Simulation summary

SrAuZn3 (I4mm, #107) was studied in r²SCAN, where its dNN(Zn–Zn) equals 2.57 angstrom, its minimum Au–Zn interatomic distance equals 2.61 angstrom and its minimum Sr–Au interatomic distance equals 3.31 angstrom.
NdCrO4Cl (C2/m, #12) was studied in r²SCAN, where its minimum Cr–O interatomic distance equals 1.61 angstrom, its minimum Nd–O interatomic distance equals 2.42 angstrom and its minimum Nd–Cl interatomic distance equals 2.79 angstrom.
YbYAl6(BO3)8 (R32, #155) was studied in r²SCAN, where its minimum B–O interatomic distance equals 1.37 angstrom, its minimum Al–O interatomic distance equals 1.86 angstrom, its minimum Yb–O interatomic distance equals 2.30 angstrom and its minimum Y–O interatomic distance equals 2.32 angstrom.
HfTaMnFe (P4mm, #99) was studied in r²SCAN, where its minimum Ta–Mn interatomic distance equals 2.62 angstrom, its minimum Ta–Fe interatomic distance equals 2.65 angstrom and its minimum Hf–Fe interatomic distance equals 2.72 angstrom.